Computed values

An O atom (bonded to 3 In and 1 Zn; 2.56 Å from the defect) (the higher in coupling of 2 such) at interstitial H (charge -1; as H on metal; nearest metals In at 1.9 Å, In at 1.9 Å, In at 2.5 Å, In at 2.8 Å and Zn at 3.3 Å) in amorphous multicomponent oxide with In, Ga and Zn cations in a mole ratio of 5:1:3 was studied in LAK on r²SCAN geometries (remark: such values missed their lab check; a learned potential made the glass; usually not the lowest form at this charge), where its quadrupole coupling C_Q of ¹⁷O equals 4.25 MHz. the TiHNCl adsorbate on the N/Ti-terminated TiN(100) facet was studied in RPBE//rev-vdW-DF2 (remark: the same calculation in rev-vdW-DF2 missed its lab check), where its formation energy (against Ti(s), HCl(g), NH3(g) and H2(g)) equals -1.81 eV.